Simulation summary

According to DFT-HSE06, Cs2K2TeSe in Imma has a ΔE_mix vs. P4/nmm CsKSe and P4/nmm CsKTe of 7.923 meV atom⁻¹.